hydrogen-terminated Si(110) surface, band of the Si-H stretch of SiH bonded to Ge and two Si (one mode per cell) at the reacting site after the step H* + H* → H2(g) (at two bonded surface atoms (Si-H and Ge-H)), simulation cell of 1.3 nm²; DFT (PBEsol) (remark: not checked against measurements; the product may have lower forms; rough, from few k-points); infrared intensity (per cell, summed over both in-plane directions) 61 km/mol